DFT results

bare TiN(100) vs. amorphous SiO2 (4.1 OH nm⁻²), initial uptake of tricarbonyl(1,3-cyclohexadiene)ruthenium after the inhibitor bis(dimethylamino)dimethylsilane (100 Pa; a layer with a one-molecule gap in each cell wherever it stays), precursor supplied at 10 Pa
functional: transition-state theory on rev-vdW-DF2//r2SCAN+rVV10 (no better than guessing on published processes)
remark: this method missed its lab check on sticking probabilities; first steps on ideal surfaces, not a film's selectivity; one patch of a glass that a learned potential made; the limits are for a further step that takes 1 s or no time; the slab has a lower form; this approach missed its lab check on selectivity; uptake on SiO2 may be too high; uptake on TiN(100) is rough
lower end of the estimated range of log10 of the TiN(100) versus SiO2 uptake-rate ratio at 150 °C: 8.9
lower end of the estimated range of log10 of the TiN(100) versus SiO2 uptake-rate ratio at 250 °C: 8.1
upper estimate of the log10 relative uptake rate, TiN (100) versus SiO2, at 150 °C: 15.4
upper estimate of the log10 relative uptake rate, TiN (100) versus SiO2, at 250 °C: 11.9